Mo_i in amorphous Ta3N5, Fermi energy at midgap; r²SCAN+rVV10 on r²SCAN geometries (remark: not checked against measurements; a learned potential made the glass); most stable charge state: 6 e
Fe_i in amorphous Si3N4, Fermi energy at midgap; DD-PBE0 on r²SCAN geometries (remark: not checked against measurements; a learned potential made the glass; the guest binds to a flaw of the glass in some cells); most stable charge state: 1 e